First-principles data

We ran r2SCAN on decohesion at a (100) layer of iridium atoms substituting for molybdenum in cubic molybdenum in No. 229 (Γ_Ir = 2.52 nm⁻² (1 per 4 primitive 2D cells), cell charge q = 0, cleavage between atomic planes spaced by 1.58 Å, pre-cleavage state with Ir in the host) (remark: r2SCAN probably overstates the clean faces' magnetism) and found that its net Bader charge of iridium is -1.37 e, its shortest Ir-Mo interatomic distance is 2.765 Å and its length increase ΔL perpendicular to the sheet is -0.02 Å.

We ran harmonic transition-state theory on r2SCAN+rVV10//rev-vdW-DF2 on the reaction AlH2(Me-amd)* → AlH(Me-amd)* + H* on Al/Cu-terminated θ-CuAl2(101) (Me-amd: N,N'-dimethylacetamidinate) (remark: the same calculation in rev-vdW-DF2 missed its lab check on barriers; no saddle, as the path falls straight to the products) and found that its log10 of the forward rate coefficient in s⁻¹ at 200 °C is 12.4, its log10 of the forward rate coefficient in s⁻¹ at 300 °C is 12.7, its log10 of the forward rate coefficient in s⁻¹ at 400 °C is 12.9, its log10 of the site-normalized backward rate constant in s⁻¹ at unit coverages, 300 °C is 8.2 and its log10 of the probability of reaction per surface impingement from the gas at 300 °C is 0.0.

We ran HSE06 on the Al_Ga-V_O associate in β-gallium sesquioxide in No. 12 (Ga site with 6 O neighbours at a mean 2.00 Å and O site with 4 Ga neighbours at a mean 2.01 Å, magnetic moment 0 μ_B at q = +2 and 1 μ_B at q = +1, metastable configuration at q = +1) (remark: one charge is never the lowest (negative U); it has rearranged away from the named sites; the pair isn't bound at some charges; the host also self-traps holes; such values missed their lab check) and found that its emission FWHM at 0 K for hole capture in charge state +1 is 0.53 eV.

We ran r2SCAN on an O atom (bonded to 2 Ga and 1 Zn; 3.00 Å from the defect) at an O vacancy holding one H (charge +1; as H on metal; the missing O was bonded to 3 Ga; nearest metals Ga at 1.8 Å, Ga at 2.1 Å, Ga at 2.9 Å, Ga at 3.1 Å and Ga at 3.7 Å) in amorphous GaZnO_x (Ga/Zn = 5/1) (remark: not checked against measurements; a learned potential made the glass; includes a lasting rearrangement of the glass; without the cell's charged background, about 0.2 eV higher per unit of positive charge; with the core hole its sign may differ) and found that its initial-state ΔBE(O 1s) vs. the O mean in the defect-free film is -0.21 eV and its change in the atom's initial-state O 1s binding energy on introducing the defect is -0.15 eV.

We ran PBEsol on HSE06 geometries on the Sc_Mg defect in rock-salt magnesium monoxide (charge 0, spin 1/2, about D4h symmetry, nucleus: Sc with 6 O at 2.14 to 2.21 Å, part of the defect and with the most spin) (remark: transition-metal guests' couplings missed their lab check; not a gapped ground state in this method; the orbital term is left out, and may be large) and found that its isotropic component of the ⁴⁵Sc hyperfine interaction is -24.5 MHz and its b(⁴⁵Sc) (where A_∥ = a + 2b) is -22.9 MHz.

When an ordered monolayer of the sulfonic acid C4H10O3S (R-SO3H → RSO3* + H*, R = butyl, H* on a surface anion) on bare GaN(10-10) (3.04 molecules per nm², 1 per cell) is calculated with rev-vdW-DF2 (remark: this kind of calculation missed its lab check; such tilts were far too large), the tail tilt angle θ from the surface normal is 59 degrees.

We ran r2SCAN+rVV10 on ordinary Zr–O bond in the vicinity of the interface of amorphous ZrO₂ on amorphous Al₂O₃ (1.3 Å into the amorphous ZrO2 from interface 1, total charge 0, reaction: Zr-O + H2 → Zr-H + H-O) (remark: one path at one site in one model; not checked against measurements) and found that its ΔE_IS vs. neutral site + H₂(g) is 1.02 eV, its E_TS relative to neutral site + H₂(g) is 1.40 eV and its energy of the final state with respect to the neutral site plus free H₂ is 0.64 eV.

We ran r2SCAN on the F-43m AlAs host with silicon incorporated at 1.56% of the aluminum lattice positions (3.4×10²⁰ cm⁻³) (non-SOC calculation, ordered array of neutral impurities, host at its undoped r2SCAN lattice constants) (remark: the same calculation in HSE06 missed its lab check) and found that its computed Δ(E_C − E_V) of the pristine host with the same density n of jellium-compensated electrons is -0.005 eV, its electron optical mass in the jellium-doped pure host at equal carrier density is 0.376 m₀ and its intraband plasma frequency of the pure host at equal electron doping with a homogeneous neutralizing background is 1.12 eV.